DFT results

Task: estimate the revPBE result for cubic cobalt metal (Co) in Fm-3m, No. 225.
Answer: total magnetic moment per atom 1.69 Bohr magnetons per atom
As measured, it has a saturation moment per atom of 1.8 μB (fcc).

Task: estimate the GGA-PBEsol result for YTaO4 in P21.
Answer: CBM effective mass 1.39 m_0

Q: What does vdW-DF-cx give for rock-salt yttrium monobismuthide (110) (d_slab = 6.6 Å)?
A: The surface energy γ is 1.27 J/m².

Q: What does WC give for KNa2Cl3 in Immm?
A: The vt (polycrystal) is 2.381 km s⁻¹ and the θD from the mean sound velocity is 268.6 K.